Simulation summary

Mo3Si (Pm-3n), Nb on Si's site / optB86b-vdW on r²SCAN geometries (remark: not checked against measurements) / solution energy of Nb relative to bulk Nb and bulk Si: 2.13 eV
B2 Zr1 (P6/mmm), Au_B / optB86b-vdW on r²SCAN geometries (remark: not checked against measurements; may not be converged with the cell's size) / solution energy of Au relative to bulk Au and bulk B: 4.85 eV
Ir (Fm-3m), Y_Ir / r2SCAN meta-GGA (remark: not checked against measurements) / E_sol(Y) vs. bulk Y: -0.68 eV
C1 Ta1 (Fm-3m), Y_Ta, element-rich limits at μi = μi(pure element) or where a vacancy formation energy reaches zero, other compounds neglected / optB86b-vdW on r²SCAN geometries (remark: not checked against measurements) / solution energy of Y under Ta-rich conditions, relative to bulk Y: -0.30 eV / solution energy of Y under C-rich conditions, relative to bulk Y: -0.90 eV
Al3Sc (Pm-3m), Br trapped at a vacancy of Sc, Br next to 12 Al, including the vacancy's formation, Br taken from HBr with release of H2, removed Sc referred to the pure element / PBEsol on rescaled r²SCAN geometries (remark: not checked against measurements) / energy of solution ΔE_sol (ZPE not included): 4.15 eV / zero-point-corrected dissolution energy (zero-point term from r²SCAN): 4.14 eV
N1 Ta1 (P-62m), C bound to the N vacancy, relative to the defect-free crystal, C adjacent to 5 Ta, CH4 as C source and H2 as by-product, pure N as reservoir for the removed N / r2SCAN meta-GGA (remark: not checked against measurements) / energy of solution ΔE_sol (ZPE not included): 2.61 eV / ZPE-corrected solution energy: 2.07 eV
Al3 Ni2 (P-3m1), Ru_Ni, element-rich limits at μi = μi(pure element) or where a vacancy formation energy reaches zero, other compounds neglected / PBEsol on r²SCAN geometries (remark: not checked against measurements) / solution energy of Ru under Ni-rich conditions, relative to bulk Ru: 0.65 eV / solution energy of Ru under Al-rich conditions, relative to bulk Ru: -0.90 eV
Ta (Im-3m), Br_i, energetically preferred site, Br with 6 neighboring Ta, referenced to Br2 gas / PBEsol on rescaled r²SCAN geometries (remark: not checked against measurements) / energy of solution ΔE_sol (ZPE not included): 3.84 eV / zero-point-corrected dissolution energy (zero-point term from r²SCAN): 3.88 eV
Mo3Al (Pm-3n), Si on Mo's site / PBEsol on r²SCAN geometries (remark: not checked against measurements) / solution energy of Si relative to bulk Si and bulk Mo: 0.88 eV
V2N (P-31m), Ga on V's site, rich limits set by the pure elements or spontaneous vacancies, ignoring other compounds / RPBE on r²SCAN geometries (remark: not checked against measurements) / solution energy of Ga under V-rich conditions, relative to bulk Ga: 2.61 eV / solution energy of Ga under N-rich conditions, relative to bulk Ga: 1.34 eV
Si2 W1 (I4/mmm), Be_Si, element-rich limits at μi = μi(pure element) or where a vacancy formation energy reaches zero, other compounds neglected / r2SCAN meta-GGA (remark: not checked against measurements; may not be converged with the cell's size) / solution energy of Be under W-rich conditions, relative to bulk Be: -0.28 eV / solution energy of Be under Si-rich conditions, relative to bulk Be: 0.18 eV
MoP (P-6m2), Ni on P's site / RPBE on r²SCAN geometries (remark: not checked against measurements) / solution energy of Ni relative to bulk Ni and bulk P: 2.34 eV